Relaxed structures from a DFT study of the reaction Si2H6* + Cl* → SiH3SiH2* + HCl* on Si-terminated PtSi(011) (axes b < a < c) precovered with 6.3 Cl per nm²

They can include metastable forms and reference structures, such as a clean host or a free molecule. Learned potentials proposed many of the starting structures, and made any amorphous part.

A slab (Cl10Pt48Si48), relaxed in rev-vdW-DF2 with the first 48 atoms held:
106
Lattice="13.2958 0 0 -5.9615 11.8844 0 0 0 27.5" pbc="T T F"
Si 6.135 1.099 6
Si 12.101 1.52 6
Si 1.321 4.07 6
Si 7.286 4.491 6
Si -3.494 7.041 6
Si 2.472 7.462 6
Si 4.988 10.012 6
Si -2.342 10.433 6
Pt 3.877 0.831 6.859
Pt 8.06 2.352 6.859
Pt -0.938 3.802 6.859
Pt 3.245 5.323 6.859
Pt 7.544 6.773 6.859
Pt -1.569 8.294 6.859
Pt 2.729 9.744 6.859
Pt 6.912 11.265 6.859
Pt 10.164 0.376 7.21
Pt 1.167 1.826 7.21
Pt 5.35 3.347 7.21
Pt 9.648 4.797 7.21
Pt 0.535 6.318 7.21
Pt 4.834 7.768 7.21
Pt -4.279 9.289 7.21
Pt 0.019 10.739 7.21
Si 7.906 0.108 8.069
Si 10.422 2.658 8.069
Si 3.091 3.079 8.069
Si 5.607 5.629 8.069
Si -1.723 6.051 8.069
Si 0.793 8.601 8.069
Si 6.758 9.022 8.069
Si -4.021 11.572 8.069
Si 4.608 0.151 9.099
Si 7.124 2.701 9.099
Si -0.206 3.122 9.099
Si 2.31 5.672 9.099
Si 8.275 6.093 9.099
Si -2.505 8.643 9.099
Si 3.461 9.065 9.099
Si 5.977 11.615 9.099
Pt 0.567 0.984 9.958
Pt 4.866 2.433 9.958
Pt 9.049 3.955 9.958
Pt 0.051 5.405 9.958
Pt 4.234 6.926 9.958
Pt 8.533 8.376 9.958
Pt -0.58 9.897 9.958
Pt 3.719 11.347 9.958
Pt 6.934 0.46 10.26
Pt 11.163 1.952 10.269
Pt 2.143 3.438 10.297
Pt 6.361 4.953 10.314
Pt -2.682 6.398 10.266
Pt 1.557 7.898 10.281
Pt 5.822 9.403 10.265
Pt -3.266 10.904 10.344
Si 8.919 1.655 11.066
Si -1.945 4.263 11.073
Si 4.114 4.62 11.149
Si 6.542 7.249 11.148
Si -0.694 7.605 11.071
Si 1.713 10.21 11.079
Si 2.877 1.304 11.18
Si 7.77 10.577 11.167
Si -0.542 1.218 12.186
Si 5.569 1.644 12.206
Si 9.227 7.489 12.179
Si 8.045 4.203 12.295
Si 0.743 4.599 12.257
Si 3.185 7.175 12.265
Si -1.645 10.169 12.275
Si 4.388 10.543 12.275
Pt 1.436 2.306 12.931
Pt 5.166 8.319 12.887
Pt -4.006 9.724 12.962
Pt 0.37 11.307 13.042
Pt 10.478 0.955 13.062
Pt 5.729 3.957 13.081
Pt 10.04 5.349 13.061
Pt 0.855 6.909 13.066
Pt 7.842 1.9 13.164
Pt -1.238 3.41 13.171
Pt 3.045 4.987 13.219
Pt -1.789 7.854 13.16
Pt 2.4 9.347 13.178
Pt 3.706 0.622 13.322
Pt 7.303 6.431 13.303
Pt 6.759 10.963 13.301
Si 9.79 3.126 14.119
Si -1.001 5.695 14.111
Si 0.132 9.095 14.11
Si 2.639 11.622 14.11
Si 5.02 6.18 14.163
Si 0.896 0.602 14.485
Si 8.026 8.408 14.509
Si 4.458 2.58 14.551
Cl 2.898 3.592 15.636
Cl 6.506 9.526 15.596
Cl -3.419 11.591 15.586
Cl -0.197 1.32 16.109
Cl 9.398 3.332 16.134
Cl -0.66 5.436 16.134
Cl 9.162 7.772 16.135
Cl -0.306 9.314 16.119
Cl 2.977 11.381 16.136
Cl 5.6 1.895 16.152
